Calculated properties

We ran a mean-field microkinetic model on r2SCAN+rVV10//rev-vdW-DF2 (worse than guessing on published processes) on Cu grown by thermal ALD on Cu(111) from Cu(hfac)(COD)/HCOOH (doses: 10 Pa for 2 s then 100 Pa for 10 s, with 5 s purges, cod: 1,5-cyclooctadiene, hfac: hexafluoroacetylacetonate) (remark: this model missed its lab check; the precursor already loosens a ligand as it lands; the model has no sink for the precursor's carbon, so any that stays limits growth; self-limited growth; growth that counts as self-limited may still rise with the dose) and found that its net Cu growth per cycle at 100 °C is 7.8 atoms/nm², its net Cu growth per cycle at 300 °C is 2.1 atoms/nm² and its net Cu growth per cycle at 400 °C is 1.9 atoms/nm².